First-principles data

With r2SCAN+rVV10, we obtain for Cl4 Cs2 I2 Pd1 (I4/mmm) a calculated density of 4.43 g cm⁻³, a formation energy ΔE_cp relative to the most competing phases of -28 meV atom⁻¹ and an E_coh of 2.94 eV per atom.

With r2SCAN+D4, we obtain for Cl4 H1 N1 S4 (P1) a calculated density of 1.86 g cm⁻³ and a formation energy ΔE_cp relative to the most competing phases of 227 meV atom⁻¹.